Simulation summary

Task: estimate the HSE06 ΔSCF on r2SCAN+rVV10 geometries result for an F atom (in C5HF6O2; bonded to C, and to Hf of the surface) of reacted hexafluoroacetylacetone (enol) (split into C5HF6O2 (on Hf and O) and H (on O)) on bare monoclinic HfO2(001) (coverage 0.95 per nm²) (remark: not checked against measurements; the surface is metastable, as it has a lower form; other products may be lower).
Answer: core-level F 1s binding-energy shift (relative to F bonded to C in gaseous Hhfac, F-C 1.35 Å) -1.29 eV

Task: estimate the LC-ωPBE-D3(BJ)/SMD//B3LYP-D4 result for water attack on the Si(NH2)2-NH Si-N bond of the cyclic silicon nitride cluster Si(NH2)2NH(SiH2NH)3 in aqueous solution (3 further explicit waters, in pure water, associative path) (remark: this method missed its lab check).
Answer: G(reactant complex) − G(separated reactants) at 25 °C 11.3 kJ/mol, first transition-state free energy referenced to the reactants at infinite separation (silicon–oxygen bond formation, 25 °C) 79.2 kJ/mol, relative free energy ΔG of the adduct IM1 at 25 °C (separated reactants taken as zero) -14.6 kJ/mol, G(TS2) − G(separated reactants) for H transfer at 25 °C 43.4 kJ/mol, ΔG(IM2) relative to isolated reactants (adduct, T = 25 °C) 36.0 kJ/mol and Gibbs energy of the third reaction intermediate (adduct) minus the summed Gibbs energies of the individual reactants at 25 °C 15.8 kJ/mol

Q: What does r2SCAN+rVV10 give for the ligand transfer F* + AlCl(CH3)2 → CH3* + AlFCl(CH3), which hands CH3 to a top In atom (originally bonded to 6 F; already with 1 CH3 in place of as many F) on (01-12) InF3 (1.17 nm² cell) (remark: not checked against measurements)?
A: The adsorption energy before reaction (negative if bound) is -2.45 eV and the reaction energy from the separated reactants to the separated products, in the surface's lowest form found is -0.17 eV.

Q: What does G0W0@ωB97X-D3(BJ)//ωB97X-D3(BJ) give for gaseous CHFBrI (name: bromofluoroiodomethane)?
A: The vertical ionization energy from occupied level 1 (counted from the HOMO, degenerate levels as one) is 10.1 eV, the vertical ionization energy from occupied level 2 (counted from the HOMO, degenerate levels as one) is 10.3 eV, the vertical ionization energy from occupied level 3 (counted from the HOMO, degenerate levels as one) is 11.1 eV, the vertical ionization energy from occupied level 4 (counted from the HOMO, degenerate levels as one) is 11.5 eV, the vertical ionization energy from occupied level 5 (counted from the HOMO, degenerate levels as one) is 12.9 eV and the vertical ionization energy from occupied level 6 (counted from the HOMO, degenerate levels as one) is 13.9 eV.

Q: What does DD-r2SCAN + one-dimensional multiphonon theory with HSE06 coupling give for a germanium vacancy (V_Ge) in tetragonal GeO2 (net spin 1 μB at charge -3 and 0 μB at charge -4) (remark: the carrier changes its orbital on the way; from an extrapolated curve; other routes probably dominate; such values missed their lab check badly, and real capture can be far faster)?
A: The direct nonradiative multiphonon hole capture cross section at T = 300 K, initial charge state -4 is 7.1e-16 cm².

Task: estimate the PBE0-D3(BJ)/SMD//B3LYP-D4 result for the aqueous cleavage of the Ge-O bond of Ge(OH)3-OSiH3 (a cluster model of SiGe's oxide) by water (no further explicit waters, etchant at 1 mol/L, direct path with no adduct) (remark: this method missed its lab check).
Answer: overall free-energy barrier ΔG‡ (25 °C, largest climb from the reactants or any earlier minimum) 103.0 kJ/mol and lg(k/s⁻¹) per bond from Eyring theory in pure H2O at 25 °C -5.2

Q: What does r2SCAN on HSE06 geometries give for a gold atom occupying an aluminum lattice site (Au_Al) in wurtzite AlN (charge +2, spin 1, about C3v symmetry, nucleus: Al with 4 N at 1.86 to 1.89 Å, 1.89 Å from the atom with the most spin, mean of 6 alike)?
A: The aluminum-27 nuclear quadrupole coupling eQV_zz/h is 4.56 MHz and the integrated spin magnetization in the atom's Voronoi volume is 0.006 electrons.

Task: estimate the HSE06 on r2SCAN geometries result for a Ga atom (bonded to 5 O; 3.37 Å from the defect) at interstitial H (charge +1; as a hydroxyl; nearest metals Ga at 2.3 Å, In at 2.7 Å, Ga at 3.1 Å, In at 3.3 Å and Ga at 3.3 Å) in amorphous In-Ga-O with In:Ga = 1:2 (remark: such values missed their lab check; a learned potential made the glass).
Answer: NQCC C_Q for Ga-71 15.3 MHz

Task: estimate the HSE06 on r2SCAN geometries result for an O atom (bonded to 1 In and 2 Ga; 1.54 Å from the defect) at interstitial H (charge -1; as a hydroxyl; nearest metals Ga at 2.3 Å, In at 2.6 Å, In at 2.7 Å, Ga at 2.7 Å and Ga at 2.7 Å) in amorphous In-Ga-O with In:Ga = 1:1 (remark: such values missed their lab check; a learned potential made the glass; metals trap two of the electrons, and in HSE06 such forms are almost never as stable as charge +1; includes a lasting rearrangement of the glass).
Answer: ¹⁷O quadrupolar coupling constant C_Q 4.60 MHz

Task: estimate the G0W0@ωB97X-D3(BJ)//ωB97X-D3(BJ) result for gaseous MnI2 (name: manganese diiodide) (remark: not checked against measurements).
Answer: vertical ionization energy from occupied level 7 (counted from the HOMO, degenerate levels as one) 11.9 eV, vertical ionization energy from occupied level 8 (counted from the HOMO, degenerate levels as one) 14.1 eV, vertical ionization energy from occupied level 9 (counted from the HOMO, degenerate levels as one) 14.2 eV, vertical ionization energy from occupied level 10 (counted from the HOMO, degenerate levels as one) 20.8 eV and vertical ionization energy from occupied level 11 (counted from the HOMO, degenerate levels as one) 21.0 eV

Q: What does rev-vdW-DF2 give for the band of the rock of CH3 bonded to Si (the highest in wavenumber of 3 such; 3 modes per cell) at the reacting site before the step O-SiMe3* + WF6 → O-WF5* + SiMe3F (earlier: SiMe3(NMe2) binds at O-H and loses NMe2 as HNMe2) on hydroxylated (101) face of α-cristobalite SiO2 with 4.9 OH nm⁻² present as single silanols (1.6 nm² cell) (remark: such values missed their lab check in r2SCAN+rVV10)?
A: The intensity-weighted average harmonic wavenumber is 839 cm^-1.

Task: estimate the HSE06-D3(BJ)//r2SCAN+rVV10 result for the reaction Zr(CH3COO)3* + F* → Zr vacancy + ZrF(CH3COO)3(g) at a top Zr atom (originally bonded to 6 F; already out on the surface, 6.4 Å from its lattice site) on fluorinated monoclinic ZrO2(-111) surface at a F coverage of 18.0 nm⁻² (in a rebuilt form of the surface, 1.33 nm² cell) (remark: not checked against measurements; includes a rearrangement of the surface; the surface has many rebuilt forms, and lower ones may exist; the surface is metastable, as it has a lower form).
Answer: E_des(etch product) 4.34 eV